Simulation summary

r2SCAN predicts that S on O's site in monoclinic HfO2 (P21/c) (on the O site with 3 Hf neighbours at a mean 2.08 Å, net spin 0 μB at charge +8 and 1 μB at charge +7) (remark: it has rearranged away from the named sites; the same atoms are lower as another defect; one charge is never the lowest (negative U); an unsure charge correction; such energies were too low in their lab check) has an E_em^vert (e⁻ capture, initial q = +8) of 1.48 eV.

HISS predicts that interstitial Pt in alpha-quartz SiO2 (P3221) (net spin 1 μB at charge -1 and 0 μB at charge -2, in a metastable form at charge -1) (remark: one charge is never the lowest (negative U); such values missed their lab check) has an E_em^vert (e⁻ capture, initial q = -1) of 2.65 eV, an E_abs for electron photoemission to the conduction band from q = -2 (vertical) of 4.75 eV, an E_em for hole capture at q = -2 (vertical, if radiative) of 4.22 eV and a Franck-Condon photoionization energy for hole release from charge -1 of 6.32 eV.

DD-r2SCAN predicts that Ge incorporated on the N sublattice in GaN (net spin 0 μB at charge +5 and 1 μB at charge +4, in a metastable form at charge +4) (remark: it has rearranged away from the named sites; the same atoms are lower as another defect; one charge is never the lowest (negative U); an unsure charge correction; such values missed their lab check) has an E_em^vert (e⁻ capture, initial q = +5) of 1.20 eV and a Franck-Condon photoionization energy for hole release from charge +5 of 2.49 eV.

HSE06 gives a substitutional Al dopant neighboring a substitutional Au dopant in Si (net spin 2 μB at charge 0 and 1 μB at charge -1) (remark: the spin is unsure; such energies were too low in their lab check) an E_em^vert (e⁻ capture, initial q = 0) of 0.42 eV, an E_abs for electron photoemission to the conduction band from q = -1 (vertical) of 0.70 eV, an E_em for hole capture at q = -1 (vertical, if radiative) of 0.44 eV and a Franck-Condon photoionization energy for hole release from charge 0 of 0.72 eV.

HSE06 predicts that Co incorporated on the Si sublattice in 4H-SiC (on the hexagonal site of Si, net spin 1 μB at charge 0 and 2 μB at charge -1, in a metastable form at charge -1) (remark: such energies were too low in their lab check) has an E_em^vert (e⁻ capture, initial q = 0) of 1.50 eV, an E_abs for electron photoemission to the conduction band from q = -1 (vertical) of 2.18 eV, an E_em for hole capture at q = -1 (vertical, if radiative) of 0.96 eV and a Franck-Condon photoionization energy for hole release from charge 0 of 1.64 eV.

HSE06 predicts that Os incorporated on the Si sublattice in beta-Si₃N₄ (P6₃/m, No. 176) (net spin 2 μB at charge +2 and 1 μB at charge +1) (remark: the spin is unsure; such energies were too low in their lab check) has an E_em^vert (e⁻ capture, initial q = +2) of 5.04 eV and a Franck-Condon photoionization energy for hole release from charge +2 of 0.73 eV.

DD-r2SCAN gives a vacancy of Ge in diamond-cubic Ge (Fd-3m) (net spin 2 μB at charge -2 and 1 μB at charge -3) (remark: the spin is unsure; such values missed their lab check) an E_em^vert (e⁻ capture, initial q = -2) of 0.06 eV, an E_abs for electron photoemission to the conduction band from q = -3 (vertical) of 0.17 eV, an E_em for hole capture at q = -3 (vertical, if radiative) of 0.53 eV and a Franck-Condon photoionization energy for hole release from charge -2 of 0.64 eV.